First-principles data

crystal; symmetry; case; functional; remark; E_vac − E_VBM [eV]
Na₂MgSnSe₄(100) slab; No. 82; 17.2 Å thin film; HISS; -; 6.86
W2SnS4Se2; -; sheet; HSEsol; doubtful; 6.02